With HSE06, we obtain for SnSi4C [Cm] a calculated band gap of 0.00 eV.